{"formula": "HfO2 glass", "case": "reaction Hf-O + CH3OH → Hf-OCH3 + H-O of one molecule with one Hf-O bond, for one 2.12 Å bond chosen as representative, with 6 O around the Hf under attack and 4 Hf around the leaving O, at 89°, 102° and 137° to the bond", "xc": "r2SCAN+rVV10", "remark": "a learned potential made the glass; the molecule falls apart with no barrier", "calculated supercell band gap at Γ in the product state [eV]": 4.19}
{"formula": "the aqueous cleavage of the Ti-N bond of Ti(OH)3-NHTi(OH)3 (a cluster model of the oxidised surface of a nitride of Ti) by F⁻", "case": "3 further explicit waters, etchant at 1 mol/L, a path on which the metal first binds the new group", "xc": "LC-ωPBE-D3(BJ)/SMD//B3LYP-D4", "remark": "this method missed its lab check; includes the metal's uptake of water; the metal may hold too few waters; forms with a further bridge, which can be much lower, were left out", "Gibbs energy change ΔG for forming the prereaction complex from the separated reactants at 25 °C [kJ/mol]": -7.0, "ΔG_TS1 relative to the sum of the isolated reactants (Ti–F bond making, T = 25 °C) [kJ/mol]": 0.3, "ΔG of the intermediate vs. separated reactants (bond intact, new ligand other than H2O on the metal, 25 °C) [kJ/mol]": -34.5, "G_rel(TS2) at 25 °C (Ti–N bond rupture, isolated reactants = 0) [kJ/mol]": -9.6, "ΔG(separated reactants → product complex) at 25 °C [kJ/mol]": -70.7}
{"formula": "wurtzite ZnO alloyed with Li and In at 4.17% and 4.17% of the cation sites, respectively", "case": "cell and ions relaxed to zero stress, single Zn44Li2In2O48 SQS cell", "xc": "r²SCAN", "remark": "not checked against measurements", "stiffened longitudinal acoustic velocity along c [km/s]": 6.28}
{"formula": "gaseous Ti(NMe2)4(SMe2)", "xc": "PBE0-D3(BJ)", "shortest Ti-N bond length (center to ligand) [Å]": 1.890, "max. Ti-N bond length (central atom to ligand) [Å]": 1.923, "central-atom-to-ligand Ti-S distance [Å]": 4.396, "intrinsic atomic orbital partial charge on the central titanium [e]": 1.32, "QTAIM charge on the central Ti [e]": 2.12}
{"formula": "quartz (SiO2)", "sg": "P3221", "case": "Mg on the Si site adjacent to N on the O site, charge 0, spin 1/2, about C1 symmetry, nucleus: Si with 3 O at 1.59 to 1.62 Å and 1 N at 1.79 Å, 1.79 Å from the atom with the most spin", "xc": "HSE", "remark": "the isotropic part lacks core polarization", "²⁹Si HFC A_xx (principal value of smallest magnitude) [MHz]": 30.5, "²⁹Si principal hyperfine coupling constant (intermediate in magnitude) [MHz]": 34.3, "silicon-29 hyperfine interaction along the principal axis of strongest coupling [MHz]": 34.7}
{"formula": "Cd-substituted wurtzite ZnO (4.17% cation-site substitution)", "case": "0 GPa, Zn46Cd2O48 quasirandom supercell, single configuration, one polar domain", "xc": "HSE", "remark": "not checked against measurements", "elastic stiffness coefficient c11 (Voigt notation) [GPa]": 208, "elastic stiffness coefficient c12 (Voigt notation) [GPa]": 120, "elastic stiffness coefficient c13 (Voigt notation) [GPa]": 104, "elastic stiffness coefficient c33 (Voigt notation) [GPa]": 213, "elastic stiffness coefficient c44 (Voigt notation) [GPa]": 42}
{"formula": "amorphous InGaZnO4 of low density (5.53 g/cm³)", "case": "O atom (bonded to 2 In and 1 Zn at 1.85 to 2.10 Å), defect-free, quenched sample 2", "xc": "HSE06 on r2SCAN geometries", "remark": "such values missed their lab check; a learned potential made the glass", "¹⁷O QCC (C_Q) [MHz]": 4.17}
{"formula": "nonpolar orthorhombic Pbcn HfO2 co-doped with 3.12 cat.% Gd and 3.12 cat.% Sc and charge-compensated by vacancies on 1.56% of the oxygen sites", "case": "cell and ions relaxed to zero stress, single Hf30GdScO63 SQS cell", "xc": "r2SCAN+rVV10", "remark": "not checked against measurements", "shortest cell edge in the pseudocubic setting [Å]": 4.951, "b_pc (a_pc ≤ b_pc ≤ c_pc) [Å]": 5.187, "longest pseudocubic lattice parameter [Å]": 5.631}
{"formula": "amorphous In-Zn-O with In:Zn = 1:2", "case": "O atom (of those within 4 Å) whose 1s level changes most at an O vacancy (charge +2)", "xc": "HSE06 on r2SCAN geometries", "remark": "such values missed their lab check; a learned potential made the glass; some sites aren't minima in HSE06; some sites include a lasting rearrangement of the glass", "average magnitude of C_Q = e²qQ/h for ¹⁷O across 8 sites [MHz]": 3.66, "unsigned ¹⁷O QCC (C_Q), min. over 8 sites [MHz]": 1.57, "maximum magnitude of the ¹⁷O quadrupolar coupling constant C_Q over 8 sites [MHz]": 5.77, "spread (1 s.d.) in the absolute value of the nuclear quadrupole coupling constant C_Q of ¹⁷O among 8 sites [MHz]": 1.41}
{"formula": "the gas-phase dissociation SeOBr2⁺ → SeBr2⁺ + O", "xc": "ωB97M-V//ωB97X-D3(BJ)", "remark": "not checked against measurements", "0 K dissociation energy [eV]": 2.03}
{"formula": "a-In–Ga–Zn–O with cation ratio In:Ga:Zn = 2:1:2", "case": "O atom (neighbours Zn at 1.91 Å (which has 4 O), In at 2.14 Å (5 O), In at 2.21 Å (6 O), Zn at 2.24 Å (5 O)), quenched sample no. 2, free of defects", "xc": "r²SCAN", "remark": "not checked against measurements; a learned potential made the glass", "initial-state oxygen 1s core-electron binding energy minus its mean value in the film without defects [eV]": -0.40}
{"formula": "Al2Pt3Sr", "sg": "P6/mmm", "xc": "RPBE", "remark": "not checked against measurements; the lattice has imaginary phonons at 295 K in one or more functionals", "resistivity–mean free path product for transport along a, constant-λ approximation [×10⁻¹⁶ Ω m²]": 36.6, "c-axis ρ₀λ figure of merit in the constant-mean-free-path approximation [×10⁻¹⁶ Ω m²]": 7.64, "directionally averaged resistivity–mean free path product, constant-λ approximation [×10⁻¹⁶ Ω m²]": 16.2}
{"formula": "(10-10) LaCl3", "case": "reaction La(py)* + 3 Cl* → La vacancy + LaCl3(py)(g) (py = pyridine) at a top La atom (originally bonded to 8 Cl), in-plane supercell area: 1.96 nm2", "xc": "r2SCAN+rVV10", "remark": "not checked against measurements", "E_des(etch product) [eV]": 4.84}
{"formula": "Al(N(CH3)2)F2 adsorbate on RhAl(110) with mixed Al/Rh termination", "xc": "RPBE//rev-vdW-DF2", "remark": "the same calculation in rev-vdW-DF2 missed its lab check on binding energies", "free energy of adsorption with harmonic vibrational contributions at 200 °C and 10 Pa [eV]": 0.18, "free energy of adsorption with harmonic vibrational contributions at 300 °C and 10 Pa [eV]": 0.46, "free energy of adsorption with harmonic vibrational contributions at 400 °C and 10 Pa [eV]": 0.75}
{"formula": "oxidative attack of aqueous H2O2 on the Ge–Si bond of the Ge(OSiH3)3-SiH3 cluster used to model SiGe below its native oxide", "case": "1 M etchant, +3 explicit H2O, multi-step oxidation", "xc": "ωB97M-V/C-PCM//B3LYP-D4", "remark": "this method missed its lab check; ωB97M-V's barriers for Ge and SiGe are far above those from measured etch rates", "Gibbs free energy of activation ΔG‡ at 25 °C for the greatest climb from the reactants or any previously reached minimum [kJ/mol]": 87.5, "log10(k_Eyring/s⁻¹) per bond at 25 °C with 1 mol/L etchant": -2.5}
{"formula": "a-In–Ga–Zn–O with cation ratio In:Ga:Zn = 1:3:2", "case": "O atom (bonded to 2 Ga and 1 Zn; 3.65 Å from the defect) at interstitial H (charge -1; as H on metal; nearest metals Zn at 1.6 Å, Ga at 1.8 Å, Zn at 2.8 Å, Zn at 2.9 Å and Ga at 2.9 Å)", "xc": "r²SCAN", "remark": "such values missed their lab check; a learned potential made the glass; usually not the lowest form at this charge", "¹⁷O QCC (C_Q) [MHz]": 5.62, "asymmetry parameter of the nuclear quadrupole interaction": 0.60}
{"formula": "InN", "sg": "P63mc", "case": "Bi substituting for N at the I2 intrinsic stacking fault on (0001), in the q = 0 charge state", "xc": "r²SCAN", "Bader charge of Bi at the site nearest the fault plane [e]": -0.69, "distance between bismuth and its closest atom, for Bi on the site nearest the fault plane [Å]": 2.663, "Q_Bader(Bi), far from the fault [e]": -0.74, "distance between Bi and its closest neighboring atom, far from the fault [Å]": 2.666, "defect relaxation volume away from the fault, in the bulk-like region [Å^3]": 28.1}
{"formula": "electron-impact ion-pair formation from gas-phase B(CF3)2 producing B(CF3)⁻ and CF3⁺", "xc": "r2SCAN-D4//ωB97X-D3(BJ)", "remark": "not checked against measurements", "thermochemical onset at 0 K [eV]": 11.28}
{"formula": "cleavage of the Si–O bond by aqueous H2PO4⁻ in the Si(OH)2F-OSiH3 cluster model of SiO2", "case": "plus 3 explicit H2O, etchant conc. 1 M, proceeding associatively", "xc": "r2SCAN-D4/SMD//B3LYP-D4", "remark": "this method missed its lab check; the change with temperature is unreliable", "log10(k_Eyring/s⁻¹) per bond at 80 °C with 1 mol/L etchant": 5.2, "log10(k_Eyring/s⁻¹) per bond at 160 °C with 1 mol/L etchant": 4.7}
{"formula": "monoclinic ZrO2", "sg": "P21/c", "case": "Mg on the Zr site, charge -1, spin 1/2, about C1 symmetry, nucleus: O with 2 Zr at 1.99 to 2.02 Å and 1 Mg at 2.14 Å, 2.76 Å from the atom with the most spin", "xc": "HSE", "remark": "this charge is never the stable one", "a_iso(¹⁷O) [MHz]": -3.50, "b(¹⁷O) in A∥ = a + 2b [MHz]": -4.04, "¹⁷O quadrupole coupling constant [MHz]": 1.09, "nuclear quadrupole coupling asymmetry η": 0.15, "Voronoi spin population of the atom [electrons]": 0.021, "net s-electron spin within the atom's projector augmented-wave sphere [electrons]": 0.001}
{"formula": "gaseous tetraethoxohafnium (Hf(OEt)4)", "case": "C atom (bonded to 3 H and C; one of 4 alike), isolated molecule", "xc": "HSE06 ΔSCF on r2SCAN+rVV10 geometries", "remark": "its lab check passed, but lacked some of these elements", "C 1s binding energy (referenced to the vacuum level, calibrated to one measured line) [eV]": 290.37, "C 1s XPS peak shift in binding energy, referenced to C with 4 bonded H neighbours in CH4 vapour [eV]": -0.47}
{"formula": "N vacancy with added F near the interface of Al2O3 on GaN(0001)", "case": "1.5 Å from the Al2O3/Ga-face GaN(0001) interface (interface 1), on the GaN side", "xc": "HSE", "remark": "one site in one model; the defect moves or rebonds away from this site; includes a wider rearrangement of the stack; not checked against measurements", "E_bind of F (isolated-atom reference, positive = stable against loss of the atom), same charge +2 with and without the atom [eV]": 4.51, "E_bind of F (isolated-atom reference, positive = stable against loss of the atom), same charge +1 with and without the atom [eV]": 2.83, "binding energy of F in the p-type limit (E_F at the GaN VBM, free-atom reference, positive if bound) [eV]": 2.46, "binding energy relative to an isolated F atom with the Fermi level at midgap of GaN (positive = bound) [eV]": 3.82, "F binding energy relative to the gas-phase atom (positive when bound, electron chemical potential at the GaN CBM) [eV]": 4.22}
{"formula": "gas-phase dissociative ionization e⁻ + IrCp(C2H4)(CO) → IrCp(CO) + C2H4⁺ + 2 e⁻", "xc": "ωB97M-V//ωB97X-D3(BJ)", "remark": "not checked against measurements; a ground state's spin is unsure", "thermochemical onset at 0 K [eV]": 12.82}
{"formula": "non-crystalline Si3N4 with surface concentrations [NH2] = 4.3 nm⁻² and [NH] = 4.3 nm⁻²", "case": "etch step (*N)3Si(NH2) + HF(g) + H2O(g) → (*N)3SiF + H2O(g) + NH3(g) (HF replacing NH2, with H2O as the proton's relay), initial coordination shell of the reacting Si: 4 N at 1.72, 1.75, 1.77 and 1.77 Å, scissile bond 1.72 Å, supercell area 1.16 nm²", "xc": "r2SCAN+rVV10", "remark": "this method missed its lab check on barriers; a barrierless path may exist; a higher saddle may lie on the way; its edge-sharing tetrahedra may be unusually reactive; one patch of a glass that a learned potential made; one site of one small amorphous model; the saddle covers only a later part of the step; the surface is metastable, as it has a lower form", "activation barrier relative to the adsorbed reactants [eV]": 0.95, "relative TS energy (separated reactants = 0) [eV]": -0.74, "overall activation energy (maximum energy rise from any state to any later state, desorption included) [eV]": 0.99}